crystal	case	method	remark	result
substitutional Cu at the Si site 0.3 Å below the Ni/Si-terminated NiSi(111) surface	indices refer to a cell with b < a < c	BEEF-vdW on rescaled rev-vdW-DF2 geometries	the same calculation in rev-vdW-DF2 missed its lab check on pure metals	substitution energy (Cu taken from solid Cu, Si returned to solid Si) 0.88 eV; segregation energy (from the like site 4.9 Å deep, negative if this site is favored) -0.23 eV
As in place of one Ru atom 0.7 Å below the Ru(10-10) surface	As relaxes off the site	BEEF-vdW on rescaled rev-vdW-DF2 geometries	the same calculation in rev-vdW-DF2 missed its lab check on pure metals	substitution energy (As taken from gaseous AsH3 minus 3/2 H2, Ru returned to solid Ru) -1.92 eV; segregation energy (from the like site 4.6 Å deep, negative if this site is favored) -2.04 eV
N_Si in IrSi(011) (Si-terminated, top-plane site)	indices refer to a cell with b < a < c	rev-vdW-DF2	this method missed its lab check on pure metals	substitution energy (N taken from gaseous NH3 minus 3/2 H2, Si returned to solid Si) 3.62 eV; segregation energy (from the like site 4.5 Å deep, negative if this site is favored) -1.47 eV
C in place of one Ti atom 1.3 Å below the Si-terminated C49-TiSi2(021) surface	axes a < c < b, C relaxes off the site	RPBE on rescaled rev-vdW-DF2 geometries	the same calculation in rev-vdW-DF2 missed its lab check on pure metals; the real surface would probably be partly covered by its own adatoms	substitution energy (C taken from gaseous CH4 minus 2 H2, Ti returned to solid Ti) 4.97 eV; segregation energy (from the like site 4.5 Å deep, negative if this site is favored) -0.83 eV
Mo in place of one Rh atom 4.0 Å below the Rh(110) surface	-	rev-vdW-DF2	this method missed its lab check on pure metals	substitution energy (Mo taken from solid Mo, Rh returned to solid Rh) -1.10 eV; segregation energy (from the like site 5.2 Å deep, negative if this site is favored) -0.09 eV
Ge_Al in NiAl(110) (top surface layer, Al/Ni-terminated)	-	rev-vdW-DF2	this method missed its lab check on pure metals	substitution energy (Ge taken from solid Ge, Al returned to solid Al) 0.25 eV; segregation energy (from the like site 4.2 Å deep, negative if this site is favored) -0.82 eV
Mo(100) with one Mo atom 1.4 Å below the surface replaced by As	-	r2SCAN+rVV10 on rescaled rev-vdW-DF2 geometries	the same calculation in rev-vdW-DF2 missed its lab check on pure metals	substitution energy (As taken from gaseous AsH3 minus 3/2 H2, Mo returned to solid Mo) -0.13 eV; segregation energy (from the like site 4.6 Å deep, negative if this site is favored) -0.23 eV
Pd(100) with one Pd atom 3.9 Å below the surface replaced by Hf	-	rev-vdW-DF2	this method missed its lab check on pure metals	substitution energy (Hf taken from solid Hf, Pd returned to solid Pd) -4.16 eV
W(100) with one W atom 1.5 Å below the surface replaced by P	-	rev-vdW-DF2	this method missed its lab check on pure metals	substitution energy (P taken from gaseous PH3 minus 3/2 H2, W returned to solid W) 0.20 eV; segregation energy (from the like site 4.6 Å deep, negative if this site is favored) -1.20 eV
substitutional As at the Ir site 4.4 Å below the Al/Ir-terminated IrAl(110) surface	-	rev-vdW-DF2	this method missed its lab check on pure metals	substitution energy (As taken from gaseous AsH3 minus 3/2 H2, Ir returned to solid Ir) 2.68 eV
substitutional Cl at the Ti site 0.2 Å below the Si/Ti-terminated Ti<sub>5</sub>Si<sub>3</sub>(0001) surface	optimized geometry has Cl off its nominal site	RPBE on rescaled rev-vdW-DF2 geometries	the same calculation in rev-vdW-DF2 missed its lab check on pure metals	substitution energy (Cl taken from gaseous HCl minus ½ H2, Ti returned to solid Ti) -0.21 eV
substitutional In at a lattice site 0.7 Å below the stepped Ir(211) surface	optimized geometry has In off its nominal site	BEEF-vdW on rescaled rev-vdW-DF2 geometries	the same calculation in rev-vdW-DF2 missed its lab check on pure metals	substitution energy (In taken from gaseous InH3 minus 3/2 H2, Ir returned to solid Ir) -3.29 eV; segregation energy (from the like site 4.6 Å deep, negative if this site is favored) -2.08 eV
N in place of one Si atom 4.5 Å below the Si-terminated hexagonal MoSi2(10-11) surface	optimized geometry has N off its nominal site	BEEF-vdW on rescaled rev-vdW-DF2 geometries	the same calculation in rev-vdW-DF2 missed its lab check on pure metals	substitution energy (N taken from gaseous NH3 minus 3/2 H2, Si returned to solid Si) 3.90 eV
substitutional I at the Rh site 2.3 Å below the Al/Rh-terminated RhAl(110) surface	-	BEEF-vdW on rescaled rev-vdW-DF2 geometries	the same calculation in rev-vdW-DF2 missed its lab check on pure metals; metastable, as a structure with a displaced host atom lies over 1 eV lower	substitution energy (I taken from gaseous HI minus ½ H2, Rh returned to solid Rh) 5.77 eV; segregation energy (from the like site 4.3 Å deep, negative if this site is favored) -1.28 eV
Zn in place of one Ti atom 1.3 Å below the Al-terminated γ-TiAl(110) surface	indices of the four-atom cell	rev-vdW-DF2	this method missed its lab check on pure metals	substitution energy (Zn taken from solid Zn, Ti returned to solid Ti) 0.31 eV; segregation energy (from the like site 4.2 Å deep, negative if this site is favored) -0.06 eV
Ta(110) with one Ta atom 2.2 Å below the surface replaced by Zn	-	RPBE on rescaled rev-vdW-DF2 geometries	the same calculation in rev-vdW-DF2 missed its lab check on pure metals	substitution energy (Zn taken from solid Zn, Ta returned to solid Ta) 0.71 eV; segregation energy (from the like site 4.6 Å deep, negative if this site is favored) 0.31 eV
one aluminum atom incorporated in delta-phase Ni<sub>2</sub>Si at the silicon lattice site 0.6 Å below the (100) surface terminated by nickel	indices refer to a cell with b < a < c	r2SCAN+rVV10 on rescaled rev-vdW-DF2 geometries	the same calculation in rev-vdW-DF2 missed its lab check on pure metals; the clean slab may be magnetic	substitution energy (Al taken from solid Al, Si returned to solid Si) 0.48 eV
H in place of one Al atom in the top plane of the Al-terminated Al3Ta(110) surface	H sits at the side of the vacancy, whose formation is included	rev-vdW-DF2	this method missed its lab check on pure metals	substitution energy (H taken from gaseous ½ H2, Al returned to solid Al) 0.93 eV; segregation energy (from the like site 5.3 Å deep, negative if this site is favored) -1.32 eV
substitutional C at the Sc site 2.6 Å below the Al/Sc-terminated Al<sub>3</sub>Sc(111) surface	optimized geometry has C off its nominal site	rev-vdW-DF2	this method missed its lab check on pure metals	substitution energy (C taken from gaseous CH4 minus 2 H2, Sc returned to solid Sc) 4.12 eV; segregation energy (from the like site 4.9 Å deep, negative if this site is favored) -0.39 eV
substitutional Ti on one Si site 1.9 Å below the Si-terminated TaSi<sub>2</sub>(10-12) surface	-	rev-vdW-DF2	this method missed its lab check on pure metals	substitution energy (Ti taken from solid Ti, Si returned to solid Si) 0.96 eV; segregation energy (from the like site 4.2 Å deep, negative if this site is favored) 0.04 eV
Pt in place of one Al atom in the top plane of the Al-terminated RuAl(100) surface	-	r2SCAN+rVV10 on rescaled rev-vdW-DF2 geometries	the same calculation in rev-vdW-DF2 missed its lab check on pure metals	substitution energy (Pt taken from solid Pt, Al returned to solid Al) 1.50 eV; segregation energy (from the like site 5.8 Å deep, negative if this site is favored) -0.51 eV
Ge-for-Ta substitution in amorphous Ta<sub>4</sub>N<sub>5</sub>	site average	r2SCAN meta-GGA	not checked against measurements; a learned potential made the glass	substitution energy (against bulk Ge and bulk Ta) 2.76 eV
W-substituted θ-CuAl<sub>2</sub>(001) (Al-terminated, one Al → W, site depth 2.3 Å)	-	RPBE on rescaled rev-vdW-DF2 geometries	the same calculation in rev-vdW-DF2 missed its lab check on pure metals	substitution energy (W taken from solid W, Al returned to solid Al) 1.47 eV; segregation energy (from the like site 4.7 Å deep, negative if this site is favored) 0.24 eV
Ir-for-Ru substitution in amorphous Ru<sub>46</sub>W<sub>28</sub>N<sub>26</sub>	site average	RPBE on r2SCAN geometries	not checked against measurements; a learned potential made the glass; only 2 sites gave a value	substitution energy (against bulk Ir and bulk Ru) 0.02 eV